Task: estimate the rev-vdW-DF2//r2SCAN+rVV10 result for the reaction Ru(tmm)(CO)3 → Ru(tmm)(CO)2* + CO (Ru(tmm)(CO)3 = tricarbonyl(trimethylenemethane)ruthenium) at a full inhibitor layer of bis(dimethylamino)dimethylsilane (bound by SiMe2(NMe2)2 + H* → SiC4H12N* + C2H7N; 2.3 per nm²), less one molecule per cell, on hydroxylated m-ZrO2(-111) slab carrying 4.5 bridging OH per nm² (1.33 nm² cell) (remark: not checked against measurements).
Answer: reaction energy before product desorption, relative to the separated reactants 0.30 eV and overall energy change of reaction from isolated reactants to isolated products 0.42 eV

Q: What does r2SCAN+rVV10 give for the reaction MoO2Cl2 → MoO2Cl* + Cl* at a full inhibitor layer of 1-hexyne (bound by BuCCH → C6H9* + ½ H2; 5.6 per nm²) on clean (100)-oriented TiN surface (1.78 nm² cell) (remark: not checked against measurements; from a constrained structure, not a true saddle; the top may be a constrained point on the way into the layer)?
A: The E_TS relative to the separated reactants is -0.05 eV and the transition-state destabilization by the inhibitor (positive if raised), inhibited minus uninhibited surface at their respective best sites is 3.91 eV.